Computed values

rock salt baria was studied in r²SCAN, where its formation enthalpy equals -2.77 eV per atom. In experiments on it, the formation enthalpy is -133.4 kcal/mol (rock-salt, 298 K).
As1 Ga1 Ge1 O2 Y2 Zn1 (R3m) was studied in r²SCAN+rVV10, where its formation enthalpy equals -1.91 eV per atom.
Rb3Li4Mg4H5F10 (Cmmm) was studied in r²SCAN+rVV10, where its formation enthalpy equals -2.43 eV per atom.
TeO2 (tellurium(IV) oxide) (I41/amd) was studied in HSE06, where its formation enthalpy equals -0.53 eV per atom. When TeO2 (P41212) is measured, the formation enthalpy is -322.6 kJ/mol (298 K).
Within r²SCAN+rVV10, W2Si3As3TeS3 (P-6) is found to have a formation enthalpy of -0.38 eV per atom.
Within r²SCAN+U, Ca3 Fe7 O24 Si6 (C2) is found to have a formation enthalpy of -2.60 eV per atom.
Within r²SCAN, ordered Hf0.5Ti0.5Nb2 (P4/mmm) is found to have a formation enthalpy of 0.05 eV per atom.
Ca5Sb2Te2 (Cmce) was studied in r²SCAN+rVV10, where its formation enthalpy equals -1.52 eV per atom.
Within r²SCAN, Al1 Mn1 Pt1 (P63/mmc) is found to have a formation enthalpy of -0.83 eV per atom.
Within HSE06, Sr3La4O9 (Cc) is found to have a formation enthalpy of -3.18 eV per atom.
Within r²SCAN+rVV10, Nb1 Re1 Te4 (Pmma) is found to have a formation enthalpy of -0.32 eV per atom.
Within HSEsol, Au3 Sb4 Sc3 (I-43d) is found to have a formation enthalpy of -0.73 eV per atom.